First-principles data

Compound, Symmetry, Functional, Computed band gap [eV]
BaInBi, P3m1, HSE06, 0.6
C10H18OS4, P21, HSE06, 4.3
AlPd2Zr3, P4/mmm, r2SCAN, 0.0
MgFr2Se2, Ibam, r²SCAN+rVV10, 2.4